Calculated properties

Ba3Lu4O9 (space group R3) by r²SCAN -> lattice thermal conductivity along a at 300 K by the Boltzmann equation in r2SCAN 1.48 W/(m K), lattice thermal conductivity along b at 300 K by the Boltzmann equation in r2SCAN 1.48 W/(m K), lattice thermal conductivity along c at 300 K by the Boltzmann equation in r2SCAN 1.63 W/(m K), free path beyond which half of the heat is carried at 300 K by the Boltzmann equation in r2SCAN 6.5 nm, mean lattice thermal conductivity with one isotope of each element at 300 K by the Boltzmann equation in r2SCAN 1.53 W/(m K), share of the heat-carrying phonons' scattering that is by four-phonon collisions at 300 K by the Boltzmann equation in r2SCAN 9.8 %
ordered Mg0.25Cd0.75Se (space group I-42m) by r²SCAN's bands fitted to HSE06's (with spin-orbit coupling) -> band gap of the bands used, in HSE06 with spin-orbit coupling 1.92 eV
Ag2BeSiTe4 (space group I-4), temperature: 300 by PBEsol -> lattice thermal conductivity along c at 300 K by the Boltzmann equation in PBEsol 1.91 W/(m K)
RbYTe2 (space group P6_3/mmc) by HSE06 -> lattice thermal conductivity along a at 300 K by the Boltzmann equation in HSE06 2.61 W/(m K), lattice thermal conductivity along b at 300 K by the Boltzmann equation in HSE06 2.61 W/(m K), lattice thermal conductivity along c at 300 K by the Boltzmann equation in HSE06 1.27 W/(m K), free path beyond which half of the heat is carried at 300 K by the Boltzmann equation in HSE06 13.4 nm, mean lattice thermal conductivity with one isotope of each element at 300 K by the Boltzmann equation in HSE06 2.19 W/(m K), share of the heat-carrying phonons' scattering that is by four-phonon collisions at 300 K by the Boltzmann equation in HSE06 12.4 %